DFT results

| Formula | Space group | System | Method | Calculated band gap [eV] |
|---|---|---|---|---|
| cubic perovskite BaMoO₃ | No. 221 | under 2 GPa | DFT (PBEsol) | 0.0 |